First-principles data

OH-terminated α-cristobalite SiO2(101) bearing 4.9 single Si–OH groups per square nanometer, surface O atom (bonded to Si, and to Al of the adsorbate; 0.3 Å below the adsorbate-free surface's top heavy atom) beside the adsorbed product of the step O-AlMe2* + N2O → O-AlMe(OMe)* + N2 (earlier: AlMe3 monomer binds at O-H and loses Me as CH4), coverage 0.61 per nm² by r2SCAN on r2SCAN+rVV10 geometries (remark: the product may have lower forms) → ground-state Bader charge of O -1.62 e, Q_Bader of O (final state, incl. core-hole charge) -0.89 e
In-Ga-O in the amorphous phase (In:Ga at. ratio 1:1), O atom (bonded to 1 In and 2 Ga; 2.92 Å from the defect) at an O vacancy holding one H (charge +1; as H on metal; the missing O was bonded to 1 In and 2 Ga; nearest metals Ga at 1.9 Å, Ga at 1.9 Å, In at 2.4 Å, In at 3.4 Å and Ga at 3.5 Å) by LAK on r2SCAN geometries (remark: such values missed their lab check; a learned potential made the glass) → electric quadrupole coupling constant C_Q of the O-17 nucleus 4.94 MHz
MgAl2O4 (amorphous), one He atom, at one cell's bottleneck, in a ring of 2 Al, 2 Mg and 4 O atoms, centred 1.87 Å from the nearest atom of the undisturbed glass, closest contact He to Al 2.05 Å, at the transition state by r2SCAN+rVV10 (remark: a learned potential made the glass) → highest harmonic normal-mode frequency of the gas species with the glass network fixed 760 1/cm, 2nd highest harmonic frequency of the guest (host atoms fixed) 580 1/cm
In-Ga-O in the amorphous phase (In:Ga at. ratio 2:1), Ga atom (bonded to 4 O at 1.84 to 1.88 Å), defect-free, quenched sample 7 by LAK on r2SCAN geometries (remark: such values missed their lab check; a learned potential made the glass) → NQCC C_Q for Ga-71 29.3 MHz
interstitial O near the interface of amorphous Al2O3 on amorphous SiO2, 2.7 Å into the amorphous Al2O3 from interface 1, bonded to 1 Al + 1 Si at charge 0, bonded to 3 Al at charge -2 by HSE06 (remark: one site in one model; a metastable level; includes a wider rearrangement of the stack; not converged with the cell's size; its depth differs with its charge; this method missed its lab check; includes rebonding) → vertical charge transition level above the VBM of amorphous Al2O3 (charge -1 → -2) 4.47 eV, reorganization energy in the final charge state, q = -1 → -2 3.98 eV, mass-weighted structural difference between the equilibrium geometries in charge states -1 and -2 25.0 amu^½ Å
4H-SiC (space group P63mc), S on C's site, 4H polytype, charge +1, spin 1/2, on the hexagonal site of C, about Cs symmetry, nucleus: Si with 4 C at 1.87 to 1.89 Å, 3.12 Å from the atom with the most spin, mean of 2 alike by r2SCAN on HSE06 geometries (remark: rough, as it's sensitive to the k-mesh; the isotropic part lacks core polarization) → isotropic HFCC of ²⁹Si -20.7 MHz, ²⁹Si dipolar hyperfine coupling T (A∥ = a_iso + 2T) -1.49 MHz
rutile O2Ti, Ru replacing Ti (RuTi), charge +1, spin 3/2, about D2h symmetry, nucleus: Ru with 6 O at 1.92 to 1.96 Å, part of the defect and with the most spin by HSE06 (remark: transition-metal guests' couplings missed their lab check; the orbital term is left out, and may be large) → ¹⁰¹Ru HFC tensor eigenvalue with the smallest absolute value 67.2 MHz, intermediate-magnitude principal value of the ¹⁰¹Ru hyperfine tensor 68.5 MHz, principal ¹⁰¹Ru hyperfine coupling constant (largest in magnitude) 70.9 MHz, A_iso,cp(¹⁰¹Ru) 20.5 MHz
hexagonal La2O3 (space group P-3m1), Hf on La's site next to interstitial H, charge -1, spin 1/2, about Cs symmetry by DD-PBE0 on HSE06 geometries (remark: a lower, rearranged state exists; the cell is far too small for this state) → net spin magnetization summed over all H sites 0.00 electrons, net spin magnetization summed over all Hf sites 0.00 electrons, net spin magnetization summed over all La sites 0.53 electrons, net spin magnetization summed over all O sites 0.46 electrons
interstitial Rh in amorphous As2Se3, charge +3, mean over cells' lowest sites by r2SCAN (remark: this method missed its lab check; a learned potential made the glass; the guest binds to a flaw of the glass in some cells) → nearest-neighbor distance of Rh 2.42 Å
fifth transition state in the aqueous oxidation of the Cd-Se bond of Cd(OH)(H2O)2-SeH (a cluster model of CdSe) by Br2, 3 further explicit waters, etchant at 1 mol/L, multistep oxidation; at this point: Cd-Se breaks by ωB97M-V/SMD//B3LYP-D4 (remark: the vibrations don't confirm a saddle) → Wiberg bond index of the Cd–Se bond to the leaving group 0.06, intrinsic atomic orbital partial charge on the central cadmium atom 1.50 e, IAO partial charge of the leaving selenium atom 0.09 e
clean Ir(111), band of the symmetric Mo-O stretch of O bonded to Ir and Mo (one mode per cell) at the reacting site before the step MoO2Cl* → MoO2* + Cl* (earlier: MoO2Cl2 dissociates at its bond to Cl), 1.0 nm² cell by rev-vdW-DF2 (remark: not checked against measurements) → IR band intensity per simulation cell (electric field along the surface normal) 0.8 km/mol
Ru at the Σ3 (111)[1-10] symmetric tilt grain boundary in bcc W, substituting for W, 2.87 solute atoms per nm² by r2SCAN → nearest-neighbor Ru-W distance (shortest) 2.44 Å, Bader charge of the Ru solute -0.99 e, extra boundary-normal displacement of the grains compared with the clean boundary (positive = expansion) -0.13 Å
ferroelectric orthorhombic HfO2, Al–Sc complex (AlHf–ScHf), charge -1, spin 1/2, about C1 symmetry, nucleus: O with 1 Al at 1.91 Å, 1 Hf at 2.29 Å and 1 Sc at 2.57 Å, with the most spin by r2SCAN on HSE06 geometries (remark: this charge is never the stable one; the electron may be partly the host's own; in a test radical the isotropic part was over 25% off the all-electron value) → ¹⁷O isotropic hyperfine coupling constant -90.6 MHz, anisotropic ¹⁷O hyperfine coupling constant b (A∥ = a + 2b) -109 MHz
isolated Cs atom on free-standing monolayer octahedral (1T) PtSe2 with one Pt site vacant by rev-vdW-DF2 on r2SCAN+rVV10 geometries (remark: the same calculation in r2SCAN+rVV10 missed its lab check) → transition-state energy for penetration relative to the free atom -0.40 eV, ETS for penetration vs. adatom on the pristine sheet 1.55 eV
Y2O3 (amorphous), reaction Y-O + HBr → Y-Br + H-O of one molecule with one Y-O bond, at one 2.21 Å bond picked as typical, with the attacked Y bonded to 6 O, and the leaving O to 4 Y at angles of 100°, 104° and 123° to the bond by PBE0-D3(BJ) on r2SCAN+rVV10 geometries (remark: the same calculation in r2SCAN+rVV10 missed its lab check on reaction energies; a learned potential made the glass; other bonds change too; the search is unsure in glasses with a metal; the molecule falls apart with no barrier; the attacked bond doesn't fully break) → E(product) − E(empty glass) − E(free molecule) -0.78 eV
SiH3SiHSiH3* → SiH3SiH* + SiH3* on Si/Ti-terminated Ti5Si3(0001) by optB88-vdW//rev-vdW-DF2 (remark: the same calculation in rev-vdW-DF2 missed its lab check; the program warned about an electronic state; the barrier may be far too high, as the top wasn't joined to the reactant; no saddle, as the path falls straight to the products) → top of the proposed energy profile, referenced to the adsorbed reactant 0.57 eV
the reaction N2H4* → NH2NH* + H* on Mo(321) precovered with 1.8 acac per nm², 1.67 nm² cell, acac: acetylacetonate by harmonic transition-state theory on rev-vdW-DF2 (remark: this method missed its lab check on clean surfaces' barriers; the layer has a lower arrangement that the search missed) → log10 of the forward rate constant in s⁻¹ at 200 °C 9.0, log10 of the forward rate constant in s⁻¹ at 300 °C 9.6, log10 of the forward rate constant in s⁻¹ at 400 °C 10.1, lg(k_rev/s⁻¹) at 300 °C, site-normalised, unit coverages -2.2
reaction TiCpCl3* → Ti(cyclo[CCHCHCHCH])Cl3* + H* on Al-terminated Al3Ti(110) precovered with 7.1 CH3 per nm², 1.4 nm² cell by r2SCAN+rVV10//rev-vdW-DF2 (remark: the same calculation in rev-vdW-DF2 missed its lab check on clean surfaces' barriers; an adsorbed state may be short-lived; the layer has a lower arrangement that the search missed; the search may have missed a lower arrangement of the layer; the layer is metastable) → Ea from the adsorbed reactant 2.13 eV
amorphous InGaZnO4 with a surface OH density of 6.9 nm⁻², band of the O-H stretch of OH bonded to Ga (one mode per cell) at the reacting site before the step O-H* + Si(OEt)4 → O-Si(OEt)3* + EtOH, 1.2 nm² cell by rev-vdW-DF2 (remark: not checked against measurements; one small patch, and a learned potential made the glass) → IR band intensity per simulation cell (electric field along the surface normal) 3.6 km/mol
otherwise adsorbate-free Ge(001)-(2×1), reaction H* + H* → H2(g) (recombinative desorption) at facing atoms of two dimer rows (Ge-H and Sn-H), 2.56 nm² cell by HSE06-D3(BJ)//r2SCAN+rVV10 (remark: not checked against measurements) → energy of reaction to the separated products 0.42 eV, reaction energy to the adsorbed products, before desorption 0.42 eV, desorption energy of the gaseous product 0.01 eV
Al2Pt (space group Fm-3m, No. 225), Li replacing Al (LiAl) by optB86b-vdW on r2SCAN geometries (remark: not checked against measurements) → solution energy of Li relative to bulk Li and bulk Al 0.77 eV
α-quartz GeO2, F–Si complex (FO–SiGe), charge 0, spin 1/2, about C1 symmetry, nucleus: O with 2 Ge at 1.74 to 1.75 Å, 3.37 Å from the atom with the most spin by PBEsol on HSE06 geometries (remark: this charge is never the stable one) → ¹⁷O isotropic hyperfine coupling constant -11.2 MHz, anisotropic ¹⁷O hyperfine coupling constant b (A∥ = a + 2b) -0.49 MHz, CQ(¹⁷O) -7.44 MHz, site spin magnetisation (Voronoi-cell integration) 0.010 electrons
single Br atom on free-standing monolayer h-BN with a four-atom hole (one N and its three neighbours) whose 6 edge atoms are each terminated by one H, at its deepest site by rev-vdW-DF2 on r2SCAN+rVV10 geometries → total spin magnetic moment 1 Bohr magnetons
formation of CoH(SiHCl2)Cl2 from CoCl2 and SiH2Cl2 by gas-phase oxidative addition by ωB97X-D3(BJ) (remark: a species has a lower, rearranged form) → molar reaction entropy ΔrS at T = 298 K and p = 1 bar -122.3 J/(mol K), zero-point vibrational energy contribution to the heat of reaction -6.2 kJ/mol
(0001)-oriented β-Si3N4 with 6.0 NH2 and 6.0 NH surface species per nm², band of the skeletal bend at Si bonded to C, N and two O (mixed with the skeletal bend at C bonded to two C and Si; skeletal bend at CH bonded to two C; the 2nd highest in wavenumber of 3 such; one mode per cell) at the reacting site after the step N-H* + SiPh(OMe)3 → N-SiPh(OMe)2* + MeOH, 1.5 nm² cell by PBEsol (remark: not checked against measurements; the product may have lower forms; less sure, as it couples to atoms that were held; rough, from few k-points) → per-cell infrared absorption intensity summed over x and y in the surface plane 1.1 km/mol
extra F atom at an interstitial site near the amorphous HfO2/amorphous InGaZn4O7 interface, 1.9 Å into the amorphous InGaZn4O7 from interface 1, bonded to 2 Zn at charge -1, Fermi level at the VBM of amorphous InGaZn4O7, against F2 molecules by r2SCAN (remark: one site in one model; includes a wider rearrangement of the stack; the defect moves or rebonds away from this site; not checked against measurements) → formation energy (q = -1) -1.07 eV
fluorinated (-111) surface of monoclinic HfO2 with 18.3 F atoms per nm², reaction HfBr* + F* + SiBr4(g) → HfBr2* + SiFBr3(g) at a top Hf atom (originally bonded to 6 F; already out on the surface, 6.3 Å from its lattice site), in a rebuilt form of the surface, 1.31 nm² cell by HSE06-D3(BJ)//r2SCAN+rVV10 (remark: not checked against measurements; the surface has many rebuilt forms, and lower ones may exist; the surface is metastable, as it has a lower form) → ligand uptake energy (negative = exothermic) -0.29 eV
oxidation of the silicon–hydrogen bond of SiH(OH)2-H with H2O2 in aqueous medium, 3 further explicit waters, etchant at 1 mol/L, one-step oxidation by ωB97M-V/C-PCM//B3LYP-D4 (remark: this method missed its lab check) → Gibbs free energy of the reactant complex relative to the separated reactants at 25 °C 20.2 kJ/mol, ΔG‡ relative to separated reactants (Si-O and H-O forming, Si-H and O-O breaking, 25 °C) 127.4 kJ/mol, relative free energy of the product complex (PC) at 25 °C, with the sum of the isolated reactants set to zero -441.2 kJ/mol
gaseous SbCl2(OSiMe3), name: dichloro(trimethylsiloxo)antimony by binary-encounter-Bethe (BEB) theory on G0W0 levels//ωB97X-D3(BJ) (remark: not checked against measurements) → k_ion (Maxwellian electrons, kBT = 2 eV) 5e-16 m³/s, k_ion (Maxwellian electrons, kBT = 3 eV) 4.7e-15 m³/s, k_ion (Maxwellian electrons, kBT = 5 eV) 3.4e-14 m³/s, k_ion (Maxwellian electrons, kBT = 10 eV) 1.8e-13 m³/s
reaction 1/2 [CoCl2]2(g) + 5/2 SiH4(g) → CoSi2(s) + 1/2 SiCl4(g) + 5 H2(g) by RPBE//rev-vdW-DF2 (remark: this method missed its lab check, putting depositions too far uphill) → electronic contribution to the reaction energy -3.03 eV, reaction free energy at 200 °C with each gas at 1 bar -4.09 eV, reaction free energy at 300 °C with each gas at 1 bar -4.28 eV, reaction free energy at 400 °C with each gas at 1 bar -4.49 eV
gas-phase ion-pair dissociation e⁻ + ZrCl4(OH2) → ZrCl3(OH2)⁺ + Cl⁻ + e⁻ by CCSD(T)//ωB97X-D3(BJ) (remark: not checked against measurements) → thermodynamic threshold (T = 0 K) 7.65 eV
TiSi2O6 (amorphous), reaction Ti-O + NH3 → Ti-NH2 + H-O of one molecule with one Ti-O bond, at one 1.82 Å bond picked for a low transition state, with the attacked Ti bonded to 6 O, and the leaving O to 1 Si and 1 Ti at an angle of 140° to the bond by transition-state theory on r2SCAN+rVV10 (remark: not checked against measurements; a learned potential made the glass; other bonds change too; includes the molecule's move from another atom, where it may react more easily; the attacked bond doesn't fully break; no tunnelling or back reaction) → log₁₀ A (pre-exponential factor A in s⁻¹, with zero-point correction, 25 °C) 14.2, log₁₀ A (pre-exponential factor A in s⁻¹, with zero-point correction, 400 °C) 13.1, log₁₀ A (pre-exponential factor A in s⁻¹, with zero-point correction, 900 °C) 12.8